First-principles data

| formula | space group | system | theory | result |
|---|---|---|---|---|
| monoclinic hafnium dioxide | P2_1/c | (001) in-plane biaxial strain of +2%, no out-of-plane cell relaxation | PET-OMat-S (machine-learned potential) | strain energy per atom 14.40 meV per atom; half-trace of the in-plane stress tensor (compression negative) 9.368 GPa |
| Mg4Se3Te | P3m1 | - | DFT (PBEsol) | direction-averaged hole mass mh (harmonic mean) 0.499 m0 |
| Ga2PAs | P3m1 | +4.5% (0001) biaxial strain | PET-MAD-S 1.6 (machine-learned potential) | cell volume per atom 23 Å^3/atom |
| TaMoS4 | P-6m2 | +2.4% (0001) biaxial strain | DFT (PBE) | density of states within about 0.2 eV of the Fermi energy 0.405 states/eV per atom |